Calculated properties

1. CdHgZn2S4 [R3m, No. 160], uniaxial [11-20] strain of -3%: Stillinger-Weber (force field) energy relative to the unstrained cell 5.831 meV/atom, uniaxial stress, positive in tension -2.548 GPa
2. Sc2GaN3 [I4/mmm, No. 139], at p = 9 GPa: GGA-PBEsol theoretical smallest direct gap 0.290 eV